Calculated properties

At the hybrid DFT (HSE06) level, Hf5Sn2Te3Se9 in Cm shows a calculated E_gap of 0.3 eV.

At the r²SCAN+rVV10 level, LiMnP in Fddd shows a smallest principal effective mass of holes of 0.80 m_e, a maximum eigenvalue of the hole effective-mass tensor of 4.71 m_e, a DOS effective mass md* for holes of 1.47 m_e, a splitting between the top two valence bands at the VBM of 0.10 eV, a minimum VB1–VB2 splitting over states near the VBM of 0.06 eV and an absolute VBM offset between spin channels of 0.00 eV.

At the DFT (PBE) level, CsCuZrSe₃ (cesium copper zirconium selenide) in Cmcm shows a magnetic moment of 0.0 μ_B/atom.

At the r²SCAN+rVV10 level, KLiBeTe₂ (potassium lithium beryllium telluride) in I4̄m2 shows an enthalpy of formation of -0.9 eV per atom.

According to DFT (r2SCAN), Cs3LuSb2 in Ibam has a calculated minimum vertical gap between the valence and conduction bands of 1.05 eV.

According to r²SCAN+D4, N₂H₄Se₄Br₄ in P1̄ has an enthalpy of formation of -0.1 eV per atom.

At the r²SCAN+rVV10 level, YbSO₄ in Cmcm shows a magnetic moment of 0.0 μ_B/atom.

At the DFT (r2SCAN) level, V₁₃Al₃ intermetallic in Pm3̄m shows an enthalpy of formation of -0.2 eV per atom.